First-principles data

ordered SnS1.25Se0.75 [P3m1], -3% equibiaxial strain in (0001) by PBE+D3(BJ) -> lattice strain Δd/d0 of the (0001) planes 2.268 %
Hf2ZrSe3Te3 [P3m1], +1% equibiaxial strain in (0001) by PBE+D3(BJ) -> lattice strain Δd/d0 of the (0001) planes -0.420 %
hexagonal graphite (carbon), -1% equibiaxial strain in (0001) by rev-vdW-DF2 -> lattice strain Δd/d0 of the (0001) planes -0.219 %
1T-SnSe2 [P-3m1], +3% biaxial strain in the (0001) plane by PBE+D3(BJ) -> lattice strain Δd/d0 of the (0001) planes -4.109 %